Computed values

Calculations on Ta3NbRh12 [Im-3m] with MACE-MPA-0 (machine-learned potential) yield a Voigt–Reuss–Hill shear modulus of 147.7 GPa, a Hill Young's modulus EH of 376.9 GPa, a largest normal-mode wavenumber at the simulation cell's Brillouin-zone center of 234.8 cm⁻¹, an excess enthalpy over a mechanical mixture of Pm-3m TaRh3 and Pm-3m NbRh3 of -1.550 meV atom⁻¹, a ν_VRH of 0.276 and a longitudinal sound speed in the polycrystalline material of 6.049 km s⁻¹. Calculations on Ge4SSe3 [Pm, no. 6] with rev-vdW-DF2 yield a Voigt–Reuss–Hill shear modulus of 19.62 GPa, a Hill Young's modulus EH of 48.04 GPa and a ν_VRH of 0.224. With SevenNet-0 (machine-learned potential), we obtain for Sr2PdZn [R3m, no. 160] a Voigt–Reuss–Hill shear modulus of 3.71 GPa, a Hill Young's modulus EH of 10.32 GPa, an elastic stiffness coefficient c11 of 39.02 GPa, an elastic stiffness coefficient c12 of 28.98 GPa, an elastic stiffness coefficient c13 of 5.98 GPa and an elastic stiffness coefficient c33 of 14.24 GPa. With PET-OMat-S (machine-learned potential), we obtain for MnFeZnAl [Pmmm, no. 47] a Voigt–Reuss–Hill shear modulus of 64.46 GPa, a Hill Young's modulus EH of 164.3 GPa, an excess enthalpy over a mechanical mixture of P4/mmm Fe2ZnAl and P4/mmm Mn2ZnAl of -14.03 meV atom⁻¹, a ν_VRH of 0.275, a longitudinal sound speed in the polycrystalline material of 5.648 km s⁻¹ and a vt (polycrystal) of 3.149 km s⁻¹. With PET-OMat-S (machine-learned potential), we obtain for Mg2AuSn [P4/mmm, no. 123] a Voigt–Reuss–Hill shear modulus of 10.20 GPa, a Hill Young's modulus EH of 28.75 GPa, an elastic stiffness coefficient c11 of 91.12 GPa, an elastic stiffness coefficient c12 of 32.72 GPa, an elastic stiffness coefficient c13 of 49.40 GPa and an elastic stiffness coefficient c33 of 50.55 GPa. Calculations on Ge3S2Se [P2_1/m, no. 11] with rVV10 yield a Voigt–Reuss–Hill shear modulus of 16.62 GPa, a Hill Young's modulus EH of 42.26 GPa and a ν_VRH of 0.271. With GGA-PBEsol, we obtain for HgPbO3 [R-3] a Voigt–Reuss–Hill shear modulus of 19.99 GPa, a Hill Young's modulus EH of 56.39 GPa, an elastic stiffness coefficient c11 of 201.2 GPa, an elastic stiffness coefficient c12 of 120.3 GPa, an elastic stiffness coefficient c13 of 74.32 GPa and an elastic stiffness coefficient c33 of 99.51 GPa. With HSE, we obtain for Tl8S2TeSe [P-1, no. 2] (remark: doubtful: it relaxed to a cell whose proportions differ from the given one's by over 8%) a Voigt–Reuss–Hill shear modulus of 5.66 GPa, a Hill Young's modulus EH of 14.40 GPa, a largest normal-mode wavenumber at the simulation cell's Brillouin-zone center of 175.7 cm⁻¹, an excess enthalpy over a mechanical mixture of C2/m Tl4SSe and C2/m Tl4STe of 1.982 meV atom⁻¹, a ν_VRH of 0.272 and a longitudinal sound speed in the polycrystalline material of 1.552 km s⁻¹. Calculations on MgZnHg4Se6 [Cm] with PET-OMat-S+D3(BJ) (machine-learned potential) yield a Voigt–Reuss–Hill shear modulus of 15.54 GPa, a Hill Young's modulus EH of 42.19 GPa, a largest normal-mode wavenumber at the simulation cell's Brillouin-zone center of 287.7 cm⁻¹, an excess enthalpy over a mechanical mixture of Imm2 MgHg2Se3 and Imm2 ZnHg2Se3 of 0.848 meV atom⁻¹, a ν_VRH of 0.358 and a longitudinal sound speed in the polycrystalline material of 3.200 km s⁻¹. Calculations on Ag8As [I4/mmm, no. 139] with MACE-MPA-0 (machine-learned potential) yield a Voigt–Reuss–Hill shear modulus of 22.35 GPa, a Hill Young's modulus EH of 61.46 GPa, an elastic stiffness coefficient c11 of 119.8 GPa, an elastic stiffness coefficient c12 of 51.43 GPa, an elastic stiffness coefficient c13 of 74.15 GPa and an elastic stiffness coefficient c33 of 97.95 GPa. With MACE-MPA-0+D3(BJ) (machine-learned potential), we obtain for Hf2PtS2Se4 [Cm, no. 8] a Voigt–Reuss–Hill shear modulus of 20.07 GPa, a Hill Young's modulus EH of 52.15 GPa, a largest normal-mode wavenumber at the simulation cell's Brillouin-zone center of 309.8 cm⁻¹ and a ν_VRH of 0.299. With PET-OMat-S (machine-learned potential), we obtain for HfTi3C2 [P-3m1, no. 164] a Voigt–Reuss–Hill shear modulus of 49.57 GPa, a Hill Young's modulus EH of 131.9 GPa, an elastic stiffness coefficient c11 of 321.0 GPa, an elastic stiffness coefficient c12 of 67.54 GPa, an elastic stiffness coefficient c13 of 47.42 GPa and an elastic stiffness coefficient c33 of 222.1 GPa. Calculations on TaVCrCo [I4/mmm, no. 139] with PET-OMat-S (machine-learned potential) yield a Voigt–Reuss–Hill shear modulus of 65.37 GPa, a Hill Young's modulus EH of 177.2 GPa, a largest normal-mode wavenumber at the simulation cell's Brillouin-zone center of 297.0 cm⁻¹, an excess enthalpy over a mechanical mixture of P4/mmm Ta2CrCo and P4/mmm V2CrCo of 34.56 meV atom⁻¹, a ν_VRH of 0.356 and a longitudinal sound speed in the polycrystalline material of 5.250 km s⁻¹. Calculations on ZnHfN2 [I-42d] with MACE-MPA-0 (machine-learned potential) yield a Voigt–Reuss–Hill shear modulus of 38.00 GPa, a Hill Young's modulus EH of 101.9 GPa, an elastic stiffness coefficient c11 of 117.4 GPa, an elastic stiffness coefficient c12 of 87.95 GPa, an elastic stiffness coefficient c13 of 93.22 GPa and an elastic stiffness coefficient c33 of 212.5 GPa. Calculations on vanadium dioxide [C2/m, no. 12] with MACE-MPA-0 (machine-learned potential) yield a Voigt–Reuss–Hill shear modulus of 53.83 GPa, a Hill Young's modulus EH of 144.2 GPa, a ν_VRH of 0.340, a longitudinal sound speed in the polycrystalline material of 7.280 km s⁻¹, a vt (polycrystal) of 3.587 km s⁻¹ and a Debye temperature derived from elastic moduli of 539.6 K. As measured, VO2 (phase not stated) has a Debye temperature of 700 K (powder, calorimetric, from heat capacity at 150 K, insulating phase). Calculations on Mg4In2N [I4_1/amd, no. 141] with MACE-MPA-0 (machine-learned potential) yield a Voigt–Reuss–Hill shear modulus of 31.91 GPa, a Hill Young's modulus EH of 81.08 GPa, an elastic stiffness coefficient c11 of 94.93 GPa, an elastic stiffness coefficient c12 of 43.57 GPa, an elastic stiffness coefficient c13 of 41.71 GPa and an elastic stiffness coefficient c33 of 86.62 GPa.